First-principles data

According to GGA-PBEsol, amorphous Ru60Al15N25 (melt-quenched) (remark: its elements have begun to separate, so it may depend on the cell's size; a learned potential made the glass) has a typical distance from Al to the nearest atom of the same element of 2.84 Å, a typical interatomic distance from aluminum to the closest nitrogen of 1.91 Å, a typical interatomic distance from aluminum to the closest ruthenium of 2.54 Å, a typical distance from N to the nearest atom of the same element of 2.72 Å, a typical interatomic distance from nitrogen to the closest ruthenium of 1.96 Å and a typical distance from Ru to the nearest atom of the same element of 2.56 Å.